Calculated properties

With HSE06 on r2SCAN geometries, we obtain for a Ga atom (neighbours O at 1.84, 1.89, 1.91 and 1.94 Å; nearest metal Ga at 2.72 Å; 1.71 Å from the defect) at an O vacancy (charge +1; the missing O was bonded to 3 Ga; nearest metals Ga at 1.7 Å, Ga at 1.7 Å, Ga at 2.5 Å, Ga at 3.1 Å and Ga at 3.1 Å) in amorphous Ga$_2$O$_3$ (remark: not checked against measurements; a learned potential made the glass; this method's Ga and In couplings were 30 to 70% too small in two measured radicals; the isotropic part lacks core polarization; this form is never the stable one in HSE06) a ⁶⁹Ga Fermi-contact hyperfine constant of 820 MHz, a ⁶⁹Ga hyperfine tensor principal component with the smallest absolute value of 779 MHz, a ⁶⁹Ga hyperfine coupling A$_{yy}$ (intermediate-magnitude principal value) of 785 MHz and a largest-magnitude principal value of the ⁶⁹Ga hyperfine tensor of 898 MHz.

Calculations on a Ga atom (neighbours O at 1.87, 1.87 and 1.90 Å; H at 1.77 Å; nearest metal Zn at 2.90 Å; 1.74 Å from the defect) at an O vacancy holding one H (charge 0; as H on metal; the missing O was bonded to 3 In and 1 Ga; nearest metals Ga at 1.7 Å, In at 2.0 Å, In at 2.3 Å, In at 2.5 Å and Ga at 3.4 Å) in amorphous InGaZnO$_4$ with r²SCAN (remark: not checked against measurements; a learned potential made the glass; this method's Ga and In couplings were 30 to 70% too small in two measured radicals; the isotropic part lacks core polarization; this form is never the stable one in HSE06) yield a ⁶⁹Ga Fermi-contact hyperfine constant of 617 MHz, a ⁶⁹Ga hyperfine tensor principal component with the smallest absolute value of 573 MHz, a ⁶⁹Ga hyperfine coupling A$_{yy}$ (intermediate-magnitude principal value) of 578 MHz and a largest-magnitude principal value of the ⁶⁹Ga hyperfine tensor of 700 MHz.